Calculated properties

C$_{14}$H$_{42}$CdN$_{4}$O$_{16}$ (C2) by r2SCAN+rVV10 => single-crystal elastic constant C11 45.3 GPa, single-crystal elastic constant C12 17.2 GPa, single-crystal elastic constant C13 9.1 GPa, single-crystal elastic constant C22 34.2 GPa, single-crystal elastic constant C23 11.7 GPa, single-crystal elastic constant C33 31.1 GPa
K$_{2}$GeS$_{6}$O$_{21}$ (P-3) by r2SCAN => splitting of the top two valence bands 0.00 eV
RhLa$_{2}$Ge (P2$_{1}$/m) by r2SCAN => unscreened Drude plasma energy 2.68 eV, lowest of the three principal unscreened plasma energies 1.73 eV, energy of the lowest plasmon mode 11.45 eV, solar absorptance at zero transmittance 49 %, daylight transmission at 10 nm thickness 30 %, width of the hyperbolic frequency range 0.00 eV
RaEu2NiO5 (Immm) by r2SCAN+U => E$_{form}$ -2.68 eV atom⁻¹
PaLiCsTe$_{3}$ (P2$_{1}$/m) by r2SCAN+rVV10 => net spin moment 0.00 μ_B/atom
RhFeZr$_{4}$ (I422) by r2SCAN => imaginary part of the interband dielectric function at 3 eV 16, imaginary part of the interband dielectric function at 5 eV 9.5
InAuNiY (F-43m) by r2SCAN => Drude plasma frequency 5.68 eV, rms band velocity at the Fermi level 6.41 ×10⁵ m/s, bulk resistivity × electron mean free path 10.2 ×10⁻¹⁶ Ω m²
Sc11Rh4Al9 (Cmmm) by r2SCAN => width of the hyperbolic frequency range 0.00 eV, average imaginary part of the interband relative permittivity (800–2500 nm) 38
potassium aluminium molybdate (P-3m1) by r2SCAN with spin–orbit coupling => E$_{g}$ (r2SCAN+SOC) 4.35 eV
InPdMg$_{2}$ (P4/mmm) by r2SCAN => position of the reflectivity dip 440 nm, reflectance at the dip minimum 66 %
PtSbS (Pca2$_{1}$) by r2SCAN => colour parameter L* 73, a* coordinate in CIELAB color space 3, b* value 4, colour coordinate C* (CIELAB) 5
KTcF8 (P4/nmm) by HSE06 => computed E$_{gap}$ 2.54 eV